First-principles data

crystal, symmetry, case, theory, remark, result
AgAl3, #187, "(11-20) slab, 13.0 Å slab", GGA-PBEsol, doubtful, density of states within about 0.2 eV of the Fermi level 0.468 states/eV per atom
TaNbCN, P3m1, -, DFT-LDA, -, density of states within about 0.2 eV of the Fermi level 0.400 states/eV per atom; mean Fermi velocity 4.553 10⁵ m/s